{"compound": "PbTe3", "space_group": "#129", "system": "selenium dopant on a tellurium site (SeTe) (next to 6 Te), 1 out of 24", "method": "vdW-DF", "remark": "doubtful: it includes the strain energy of another functional's geometry", "substitution energy [eV]": 0.18}